At the DFT-r2SCAN level, cleavage along a (10-10) plane doped with Te at N sites in aluminium nitride (AlN) (#186) (wurtzite structure, 1.62 Te per nm² or 1 per 4 primitive cells of the plane, neutral cell, cut between atomic planes 1.79 Å apart, with Al and N outermost on both sides) (remark: not checked against measurements; may depend on the slab's thickness) shows an E_seg per Te atom (bulk → relaxed cleavage surface, negative values weaken cohesion) of -7.99 eV, a change in relaxed work of separation ΔW_sep/W_sep,0 relative to the pure crystal of -42.7 % and a relaxed work of separation W_sep (both surfaces combined) of 2.77 J/m2.